Computed values

* Ga3Al2N2Sb3 [No. 8]: vdW-DF3-opt2 mean density of states in a window of roughly ±0.2 eV centred on EF 0.104 states/eV per atom
* Y2Pt2Bi [No. 127]: PBEsol C44 41.38 GPa, polycrystalline Poisson's ratio ν (Hill average) 0.340, longitudinal acoustic velocity (polycrystalline average) 3.619 km/s, transverse elastic wave velocity in the polycrystal 1.784 km/s, Debye temperature ΘD from the average sound velocity 212.5 K
* KCu4S3 [No. 123], neutral native sulfur interstitial (S_i), supercell size: 32 atoms: r²SCAN-L mean density of states in a window of roughly ±0.4 eV centred on EF 0.459 states/eV per atom
* Al6P3AsSb2 [No. 156], mercury-on-aluminum substitution (Hg_Al) (site 4 of 6), on 1 of 18 sublattice sites: PBEsol+D3(BJ) (remark: doubtful) cell spin magnetic moment 0.350 μ_B, largest atomic spin magnetic moment 0.033 μ_B
* Mg2Ru2P [No. 127]: r²SCAN+SOC mean density of states in a window of roughly ±0.2 eV centred on EF 0.300 states/eV per atom
* RuRhNi2Cu8 [No. 139]: mBEEF mean density of states in a window of roughly ±0.4 eV centred on EF 0.681 states/eV per atom, near-EF spin polarization -17.19 %, largest atomic spin magnetic moment 1.495 μ_B
* Nb2PdPtGe2 [Pmc21]: r2SCAN mean density of states in a window of roughly ±0.4 eV centred on EF 0.548 states/eV per atom, Voigt–Reuss–Hill shear modulus 65.64 GPa, Hill-averaged Young's modulus 177.3 GPa, ΔH_mix relative to NbPtGe (Pnma) and NbPdGe (Pnma) -5.230 meV/atom, polycrystalline Poisson's ratio ν (Hill average) 0.350, longitudinal acoustic velocity (polycrystalline average) 5.094 km/s
* Sn3SiGe4C8 [No. 42]: PET-OMat-S (machine-learned potential) Voigt–Reuss–Hill shear modulus 117.5 GPa, Hill-averaged Young's modulus 279.2 GPa, maximum phonon frequency at Γ (simulation cell) 751.6 cm^-1, ΔH_mix relative to SiGeC2 (P-4m2) and SnGeC2 (P-4m2) 7.799 meV/atom, polycrystalline Poisson's ratio ν (Hill average) 0.188, calculated Vickers hardness (empirical relation) 17.74 GPa